Calculated properties

substitutional As on the Si sublattice at the (211) twin boundary in C11b WSi2, X_Si substitutional at the GB, distance to GB plane 3.4 Å, one X atom per 0.85 nm²; DFT-r2SCAN (remark: not checked against measurements); segregation energy from a substitutional site in bulk WSi2 (negative if bound) -0.08 eV